| compound | symmetry | system | observed | method | remark | result |
|---|---|---|---|---|---|---|
| Ba3SrNb2O9 | P-3m1 | H-for-O substitution (6-fold site), 1 out of 18 | - | DFT-HSE06 | doubtful: it includes the strain energy of another functional's geometry | ΔE_sub 5.19 eV |
| vacancy-ordered double perovskite rubidium hexachlorozirconate | Fm-3m | neutral Rb vacancy, simulation box of 36 atoms | - | DFT-r2SCAN | - | calculated widest gap in the density of states around EF 3.992 eV; calculated ε(lowest unoccupied) − ε(highest occupied) 0.000 eV |
| Y2CuSe (100) surface | Cmcm | 7.7 Å thick film | - | DFT-HSE06 | - | calculated VBM–CBM gap 0.00 eV |
| SrAgTeF | P4/nmm | Bi-for-Te substitution, 1 out of 8 | - | DFT-PBEsol | - | calculated widest gap in the density of states around EF 0.896 eV; calculated ε(lowest unoccupied) − ε(highest occupied) 0.000 eV |
| YMn2Ga4 | I4/mmm | (101) surface, 4.0 Å film | - | DFT-HSE06 | - | net magnetization 1.21 μB per atom |
| TiCu3Zn4 | P4/mmm | neutral Zn vacancy, pure-element reservoirs, 32-atom supercell | - | DFT-PBEsol | - | defect formation enthalpy ΔHf 1.56 eV |
| NaCN4H3O | Pmma | sheet, 2-layer slab | - | rev-vdW-DF2 | - | E_vac − E_CBM 2.23 eV |
| Ti3TaC2As2 | P3m1 | - | - | DFT-r2SCAN | - | lattice constant a 3.250 angstrom; cell length c 11.84 angstrom |
| lithium superoxide (001) surface | Pbca | 3.7 Å thick film | - | DFT-r2SCAN | - | E_vac − E_CBM 5.51 eV |
| TaPd5Zn4 (110) surface | P4/mmm | 8.0 Å thick film | - | PET-MAD-S 1.6 (machine-learned potential) | - | surface energy per unit area 1.60 J m-2 |
| YRuGa | P-6m2 | neutral Ga antisite on the Y site, simulation box of 36 atoms | - | HSE03 | - | DOS within ~0.4 eV of EF 0.506 states/eV per atom |
| Ag3SiTe4 | I-42m | As-for-Si substitution, 1 out of 5 | - | vdW-DF2 | - | DOS within ~0.4 eV of EF 0.507 states/eV per atom |
| Ca2ScRh7P3 | I-4m2 | neutral P vacancy (5-fold site), simulation box of 26 atoms | - | DFT-PBEsol | - | DOS within ~0.4 eV of EF 0.664 states/eV per atom |
| chalcopyrite ZnGeAs2 | I-42d | Cr substituting for Ge, 1 in 8 | undoped ZnGeAs2 (chalcopyrite, I-42d): band gap = 1.16 eV | DFT-HSE06 | - | calculated widest gap in the density of states around EF 0.474 eV; calculated ε(lowest unoccupied) − ε(highest occupied) 0.474 eV; total spin moment per cell 2 μB; maximum atom-resolved spin moment 2.948 μB |
| Cs4ZnAs2 (11-20) surface | R-3m | 6.2 Å thick film | - | HISS+SOC | - | calculated VBM–CBM gap 0.99 eV |
| MgBe2Te3 (010) surface | Cc | 12.6 Å thick film | - | DFT-r2SCAN | - | calculated smallest direct gap 2.663 eV |
| CrAl12 (001) surface | Im-3 | 3.7 Å thick film | - | rVV10 | - | DOS within ~0.2 eV of EF 0.622 states/eV per atom; spin polarisation of the electronic states near the Fermi level -25.99 %; maximum atom-resolved spin moment 2.661 μB |
| Zr4CoRu3Si4 | P-1 | - | - | DFT-PBEsol | doubtful: it relaxed to a cell whose proportions differ from the given one's by over 8% | DOS within ~0.4 eV of EF 0.550 states/eV per atom; Hill shear modulus 96.38 GPa; VRH Young's modulus 248.1 GPa; maximum zone-centre phonon frequency ω_max of the modelled cell 423.6 cm^-1; ΔH_mix relative to ZrCoSi (Cmcm) and ZrRuSi (Cmcm) -0.229 meV/atom; ν (Hill average) 0.287 |
| In5GaTeSe5 | P3m1 | neutral In vacancy (site 1 of 5), pure-element reservoirs, 36-atom supercell | - | MACE-MPA-0+D3(BJ) (machine-learned potential) | - | defect formation enthalpy ΔHf 1.54 eV |
| KInSbH | R3m | - | - | DFT-HSE06 | - | average electron effective mass 0.10 m_0 |
| CaVB4 | P6/mmm | - | - | DFT-r2SCAN | - | lattice constant a 3.042 angstrom; cell length c 7.240 angstrom |
| MgSc3Pd2 (110) surface | P4/mmm | 9.5 Å thick film | - | DFT-r2SCAN | - | work function Φ 3.61 eV |
| TaSn2 | P3112 | neutral O interstitial, 27-atom cell, Ta-rich | - | r2SCAN+D3(BJ)-ATM | doubtful: it includes the strain energy of another functional's geometry | defect formation enthalpy ΔHf -1.26 eV |
| LaH2I | R-3m | - | - | HSEsol | - | calculated smallest direct gap 3.310 eV; hole eff. mass (directional harmonic avg.) 0.868 m_0 |